Calculated properties

an N vacancy in a stack of monoclinic HfO2(010) between TiN(001) electrodes with 7.5 more O per nm², 4.4 Å inside the electrode from interface 1, at a site bonded to 6 Ti, 9.4×10¹³ per cm²
functional: hybrid DFT (HSE06)
remark: one site in one model; not checked against measurements
E_f(EF,electrode) relative to molecular N₂: 2.74 eV